Crystal; Symmetry; Case; Theory; Remark; Result
rhombohedral AuCuF6; R-3; [0001], [11-20] shear strain component = +1.5%; PET-MAD-S 1.6 (machine-learned potential); -; "energy relative to the unstrained cell 0.327 meV/atom; shear stress 0.463 GPa"
rock-salt tin monotelluride; Fm-3m; -2.25% [001] uniaxial strain, lateral dimensions fixed; r²SCAN; -; "energy relative to the unstrained cell 7.702 meV/atom; uniaxial stress, positive in tension -3.350 GPa"
monoclinic indium orthotantalate (InTaO4); C2/m; [010] axis strained uniaxially by +1.5%; LDA; -; "energy relative to the unstrained cell 2.198 meV/atom; uniaxial stress, positive in tension 3.508 GPa"
CNH6F; R3m; +1.5% biaxial strain in the (0001) plane, other dimensions held; LDA; -; "energy relative to the unstrained cell 0.487 meV/atom; mean in-plane stress, positive in tension 1.315 GPa"
rhombohedral Sc2ZnSnO6; R3; [0001] axis strained uniaxially by +1%; GGA-PBEsol; -; "energy relative to the unstrained cell 0.631 meV/atom; uniaxial stress, positive in tension 1.763 GPa"
Zr2Ir3Cd2; R-3m; -1.2% uniaxial strain along [1-100]; PET-OMat-S (machine-learned potential); -; "energy relative to the unstrained cell 1.205 meV/atom; uniaxial stress, positive in tension -1.686 GPa"
Bi2Se2IBr; Pm; +2.4% uniaxial strain along [001]; r²SCAN+D4; -; "energy relative to the unstrained cell 1.858 meV/atom; uniaxial stress, positive in tension 0.733 GPa"
monoclinic Ga3AlPSb3; Cm; +1% equibiaxial strain in (010); r²SCAN+D4; -; "energy relative to the unstrained cell 2.211 meV/atom; mean in-plane stress, positive in tension 1.331 GPa"
In2Al4P3As3; P3m1; +1% biaxial strain in the (0001) plane; GGA-PBEsol; -; "energy relative to the unstrained cell 2.181 meV/atom; mean in-plane stress, positive in tension 1.483 GPa"
PbSb2O6-type calcium metaantimonate; -; -4.5% equibiaxial strain in (0001), other strain components zero; rev-vdW-DF2; -; "energy relative to the unstrained cell 69.36 meV/atom; mean in-plane stress, positive in tension -19.73 GPa"
delafossite CuAlO2; R-3m; +2% uniaxial strain along [0001]; rigid-ion Morse (force field); -; "energy relative to the unstrained cell 8.720 meV/atom; uniaxial stress, positive in tension 13.75 GPa"
monoclinic W2MoS6; Cm; +2.4% equibiaxial strain in (001); GFN1-xTB (tight binding); doubtful: it relaxed to a cell whose proportions differ from the given one's by over 8%; "energy relative to the unstrained cell 7.704 meV/atom; mean in-plane stress, positive in tension 2.796 GPa"
delafossite CuInO2; R-3m; +3.6% shear strain between [0001] and [1-100]; LDA+U; -; "energy relative to the unstrained cell 0.830 meV/atom; shear stress 0.555 GPa"
indium mononitride (InN); -; [1-100] axis strained uniaxially by +3%; PET-OMat-S (machine-learned potential); -; "energy relative to the unstrained cell 6.700 meV/atom; uniaxial stress, positive in tension 4.547 GPa"
monoclinic HPbSeCl; C2/m; +3% equibiaxial strain in (001), other strain components zero; r²SCAN+rVV10; -; "energy relative to the unstrained cell 5.278 meV/atom; mean in-plane stress, positive in tension 1.052 GPa"
rhombohedral Cd2Zn3S2Te3; R3m; +0.8% equibiaxial strain in (0001); GGA-PBEsol; -; "energy relative to the unstrained cell 0.993 meV/atom; mean in-plane stress, positive in tension 0.745 GPa"
D023 Pd3In; -; [001] axis strained uniaxially by -1%; PET-OMat-S (machine-learned potential); -; "energy relative to the unstrained cell 0.284 meV/atom; uniaxial stress, positive in tension -0.642 GPa"
trigonal Pb2SnSe2Te; P-3m1; +1.5% equibiaxial strain in (10-10); r²SCAN+SOC; -; "energy relative to the unstrained cell 3.281 meV/atom; mean in-plane stress, positive in tension 1.142 GPa"
orthorhombic indium orthovanadate; -; [100] axis strained uniaxially by +0.8%; PET-OMat-S+D3(BJ) (machine-learned potential); -; "energy relative to the unstrained cell 0.377 meV/atom; uniaxial stress, positive in tension 1.194 GPa"
hexagonal titanium(II) oxide (TiO); P-62m; -2.4% equibiaxial strain in (10-10), other strain components zero; PET-MAD-S 1.6 (machine-learned potential); -; "energy relative to the unstrained cell 20.87 meV/atom; mean in-plane stress, positive in tension -14.29 GPa"
zinc monoselenide (ZnSe); -; [110] axis strained uniaxially by +1.5%; LDA+U; -; "energy relative to the unstrained cell 1.165 meV/atom; uniaxial stress, positive in tension 1.248 GPa"
trigonal CaMg2Sb2; P-3m1; +3% equibiaxial strain in (0001); GGA-PBEsol; -; "energy relative to the unstrained cell 14.04 meV/atom; mean in-plane stress, positive in tension 2.585 GPa"
rhombohedral Na2MgHgF6; R3; [1-100] axis strained uniaxially by +0.5%; r²SCAN; -; "energy relative to the unstrained cell 0.062 meV/atom; uniaxial stress, positive in tension 0.299 GPa"
tetragonal GaAl2P2As; I-4m2; [110] axis strained uniaxially by +1.5%; GGA-PBEsol; -; "energy relative to the unstrained cell 1.212 meV/atom; uniaxial stress, positive in tension 1.277 GPa"